Computed values

- amorphous oxide of In and Ga in the atomic ratio 1:2, Ga atom (bonded to 4 O; 3.50 Å from the defect) at interstitial H (charge -1; as H on metal; nearest metals Ga at 1.8 Å, In at 1.9 Å, In at 2.7 Å, Ga at 2.9 Å and Ga at 3.4 Å): r2SCAN (remark: not checked against measurements; a learned potential made the glass; usually not the lowest form at this charge; without the cell's charged background, about 0.2 eV higher per unit of positive charge; with the core hole its sign may differ) Ga 1s binding energy shift without final-state effects, relative to the Ga average in the defect-free film 0.00 eV, initial-state contribution to the Ga 1s binding energy shift, referenced to the same atom with no defect present 0.07 eV
- antipolar Pbca phase of ZrO₂ with Pb substituted on 6.25% of the cation sites and 3.12% of the O sites vacant for charge compensation, stress-free, one quasi-random Zr30Pb2O62 cell: r2SCAN (remark: not checked against measurements) shortest pseudocubic lattice parameter 5.033 Å, middle pseudocubic lattice parameter 5.141 Å, longest pseudocubic axis 5.298 Å
- a-Ta₂O₅ with a surface OH coverage of 4.7 per nm², reaction O-H* + MoO2Cl2 → O-MoO2Cl* + HCl, 1.27 nm² cell: rev-vdW-DF2//r²SCAN+rVV10 (remark: r2SCAN+rVV10 missed its lab check on barriers; a higher saddle may lie on the way; a lower path may exist; a proton moves first, over the path's highest saddle; one patch of a glass that a learned potential made; the slab has a lower form) transition-state energy of a proton's move on adsorption (relative to the separated reactants) -0.83 eV
- gaseous LaF, name: lanthanum monofluoride: ωB97M-V without VV10//ωB97X-D3(BJ) (remark: spin-contaminated) dipole moment 2.21 D
- gaseous SiCl4(NHMe2), name: tetrachloro(dimethylamine)silicon: binary-encounter-Bethe (BEB) theory on Hartree-Fock orbitals with an ωB97M-V threshold (remark: not checked against measurements) total electron-impact ionization cross section at 100 eV 21.8 Å², total electron-impact ionization cross section at 200 eV 17.1 Å², total electron-impact ionization cross section at 500 eV 9.86 Å², total electron-impact ionization cross section at 1000 eV 5.93 Å²
- YRu₃B₂ (space group P6/mmm), r2SCAN structure: PBEsol + Boltzmann transport with a constant relaxation time (remark: the same calculation in r2SCAN missed its lab check on Hall coefficients for a constant mean free path) ordinary Hall effect (OHE) coefficient in a weak a-axis magnetic field at 295 K (negative for electrons) 1.79 ×10⁻¹⁰ m³/C, initial slope dρ_H/dB of the ordinary Hall resistivity at 295 K for B ∥ c (negative if electron-like) 0.704 ×10⁻¹⁰ m³/C, ordinary ⟨RH⟩ (295 K, B → 0, orientation average) 1.43 ×10⁻¹⁰ m³/C
- HfO2/SiO2 on Si(110), O atom (bonded to 1 Si at 1.60 Å and 1 Hf at 1.94 Å with an angle of 142°; 3.3 Å from the defect's centre; 1.3 Å into the amorphous SiO2 from the SiO2/HfO2 interface nearest the channel's lower face) at interstitial H (charge -1; 2.3 Å into the amorphous SiO2 from the SiO2/HfO2 interface nearest the channel's lower face) in a stack: HSE06 ΔSCF (remark: atoms' shifts narrowly missed their lab check; one small model of the interface; a bond of the stack has broken) O 1s binding energy shift with respect to the average peak position within the amorphous SiO₂ on top of the channel without the defect -1.29 eV
- addition reaction MoO₂Br₂ + SiH₄ → MoH(O)(SiH₃O)Br₂ in the gas phase: transition-state theory with Eckart tunneling on ωB97M-V//ωB97X-D3(BJ) (remark: not checked against measurements; may be far slower at low pressure) log10 P_rxn (per collision, T = 100 °C, high-pressure limit) -16.6, log10 P_rxn (per collision, T = 200 °C, high-pressure limit) -13.9, log10 P_rxn (per collision, T = 300 °C, high-pressure limit) -12.2, log10 P_rxn (per collision, T = 400 °C, high-pressure limit) -11.0
- near-interface Si dangling bond with one Si–Si and two Si–O back bonds in a stack of SiO₂ on Si₀.₇₅Ge₀.₂₅(110) coherently strained to Si, 1.4 Å into the amorphous SiO2 from interface 1, total charge 0, reaction: Si-H + HF → Si-F + H2: r²SCAN+rVV10 (remark: one path at one site in one model; not checked against measurements) EIS − [E(neutral passivated site) + E(HF, gas)] -0.53 eV, transition state (TS) energy with the non-interacting neutral passivated defect and HF gas molecule as the reference 0.92 eV, asymptotic reaction energy (separated reactants to separated products) -1.58 eV
- transition state of the gas-phase addition MoO2(acac)2 + H2O → MoO(acac)2(OH)2, singlet path; acac: acetylacetonate: ωB97X-D3(BJ) breaking hydrogen–oxygen bond distance 1.22 Å, Mayer bond order of the breaking H–O bond 0.46, d(Mo–O) of the forming bond 2.18 Å, BO_Mayer(Mo–O) of the forming bond 0.69, d(H–O) of the forming bond 1.19 Å, BO_Mayer(H–O) of the forming bond 0.49
- zirconium dioxide (ZrO₂) (space group Pca2₁), Ni replacing Zr: G0W0@r²SCAN + r²SCAN relaxation energies (remark: less sure for a partly filled d or f shell; a charge may not be stable; the host's gap may be too narrow; not converged with the cell's size; not checked against measurements) charge-state transition level (1+/2+) referenced to the VBM 1.06 eV
- HF attack on a Ga(OH)₂(H₂O)-NHGa(OH)₂(H₂O) cluster representing GaN with Ga–N bond rupture in aqueous medium, 3 further explicit waters, etchant at 1 mol/L, a path on which the metal first binds the new group: LC-ωPBE-D3(BJ)/SMD//B3LYP-D4 (remark: this method missed its lab check; includes the metal's uptake of water; the metal may hold too few waters; forms with a further bridge, which can be much lower, were left out) Gibbs free energy of the reactant complex relative to the separated reactants at 25 °C -8.7 kJ mol⁻¹, ΔG‡(TS1) vs. separated reactants (Ga–F formation + H transfer, 25 °C) 13.7 kJ mol⁻¹, Gibbs free energy of the intermediate (bond intact, new non-water ligand on the metal) relative to the separated reactants at 25 °C -22.4 kJ mol⁻¹, Gibbs free energy of TS2 (Ga–N bond cleavage) relative to the separated reactants at 25 °C 29.8 kJ mol⁻¹, product-complex free energy at 25 °C, referenced to the free reactants -38.4 kJ mol⁻¹